First-principles data

1. an O vacancy near the interface of amorphous HfO2 on amorphous InGaZnO4, 2.4 Å into the amorphous InGaZnO4 from interface 1, at a site bonded to 1 Ga + 2 In + 1 Zn, Fermi level at the VBM of amorphous InGaZnO4, against O2 molecules: r2SCAN meta-GGA (remark: one site in one model; includes a wider rearrangement of the stack; not converged with the cell's size; a lower structure may be missing; not checked against measurements) formation energy of the defect with charge q = +2 -0.52 eV
2. amorphous indium gallium zinc oxide with an atomic ratio of In:Ga:Zn = 1:2:1, O atom (bonded to 2 Ga and 1 Zn; 3.92 Å from the defect) at interstitial H (charge +1; as a hydroxyl; nearest metals Ga at 2.4 Å, Ga at 2.4 Å, Ga at 2.7 Å, Ga at 2.8 Å and Ga at 3.2 Å): r2SCAN meta-GGA (remark: not checked against measurements; a learned potential made the glass; includes a lasting rearrangement of the glass; without the cell's charged background, about 0.2 eV higher per unit of positive charge; with the core hole its sign may differ) initial-state contribution to the O 1s binding energy shift from the average over O atoms in the defect-free film 0.17 eV, initial-state contribution to the O 1s binding energy shift, referenced to the same atom with no defect present -0.08 eV
3. adsorbate-free Ir (111) facet, Br atom (in Br2Si; bonded to Si, and to Ir of the surface) of reacted SiBr4 (split into Br2Si (on Ir) and 2 × Br (on Ir)), coverage 0.98 per nm²: PBEsol ΔSCF on r2SCAN+rVV10 geometries (remark: its lab check passed, but had no case like this; other products may be lower) Br 3d5/2 binding energy (referenced to the Fermi level, calibrated to one measured line) 69.03 eV
4. amorphous SiOCN network in which 11% of the atoms are hydrogen (simulation cell Si40O40N18C10H14), reaction Si-C + HF → Si-F + H-C of one molecule with one Si-C bond, at one 1.88 Å bond picked as typical, with the attacked Si bonded to 2 O, 1 N and 1 C, and the leaving C to 2 H and 2 Si at angles of 106°, 106° and 129° to the bond, in the product: r2SCAN+rVV10 (remark: the glass is a bond-switching model) separation between the Si under attack and the departing C 2.87 Å, distance from the molecule-derived F to the attacked Si site 1.61 Å, separation of the migrating hydrogen from the molecule-derived fluorine 2.02 Å, distance between the leaving-group carbon and the transferring hydrogen 1.08 Å
5. hexagonal La2O3, O self-interstitial, charge -1, spin 1/2, about C2h symmetry, nucleus: La with 7 O at 2.27 to 2.80 Å, 4.89 Å from the atom with the most spin, mean of 4 alike: PBEsol on HSE06 geometries (remark: this charge is never the stable one) Voronoi spin population of the atom 0.001 electrons
6. reaction cyclo[CH(SiCl)CHCHCHCH]* → cyclo[CH(Si)CHCHCHCH]* + Cl* on Si-terminated hexagonal MoSi2(10-11): r2SCAN+rVV10//rev-vdW-DF2 (remark: not checked against measurements) ΔE of reaction with adsorbates at infinite separation -0.61 eV
7. β-Si3N4(0001) termination carrying 6.0 NH2 + 6.0 NH per nm², C atom (in C4H10Ga; bonded to 3 H and C; one of 2 alike) of the adsorbed product of the step N-H* + GaEt3 → N-GaEt2* + C2H6, coverage 0.67 per nm²: r2SCAN ΔSCF on r2SCAN+rVV10 geometries (remark: not checked against measurements; the product may have lower forms) BE(C 1s) − BE(C 1s of C bonded to 3 H and C in gaseous GaEt3) -1.67 eV, initial-state part of the C 1s shift (relative to C bonded to 3 H and C in gaseous GaEt3) -0.54 eV, final-state (screening) part of the C 1s shift (relative to C bonded to 3 H and C in gaseous GaEt3) -1.13 eV
8. TiBe (Pm-3m), r2SCAN structure: LAK + Boltzmann transport with a constant mean free path (remark: the same calculation in r2SCAN missed its lab check) ordinary Hall effect (OHE) coefficient at 295 K (weak field, negative for electrons) 13.1 ×10⁻¹⁰ m³/C